Computed values

Task: estimate the transition-state theory on ωB97M-V//r2SCAN+rVV10 result for MoO2Cl2 adsorbed on a full inhibitor layer of butanoic acid (bound by nPrCOOH + OH* → C4H7O2* + H2O; 3.4 per nm²) on amorphous SiO2 with 4.1 OH per nm² (1.45 nm² cell) (remark: not checked against measurements; one patch of a glass that a learned potential made; the slab has a lower form; with estimated vibrations).
Answer: Arrhenius activation energy of molecular desorption (400 °C) 0.83 eV, log10 of the rate constant of molecular desorption in s⁻¹ (250 °C) 9.9, log10 of the rate constant of molecular desorption in s⁻¹ (400 °C) 11.7 and log10 of the rate constant of molecular desorption in s⁻¹ (550 °C) 12.8